- 4H-SiC (space group P63mc), Pb substituting for Si (site 1 of 2), 1 in 36: DFT-LDA (remark: doubtful: it includes the strain energy of another functional's geometry) substitution energy 4.67 eV
- ZrPtAl (space group P-62c): HSE03 density of states within about 0.4 eV of the Fermi energy 0.338 states/eV per atom
- Mg2AgInTe4 (space group I-42m), Ga substituting for In, 1 in 4: HSE06 hybrid DFT theoretical largest Eg near the Fermi energy 2.028 eV, theoretical E_gap (HOMO-LUMO) 2.028 eV
- SnGe5 (space group P-3m1), neutral germanium monovacancy (site 3 of 5), 36-atom simulation cell, Sn-rich chemical potentials: DFT (PBEsol) (remark: doubtful) E_form 1.82 eV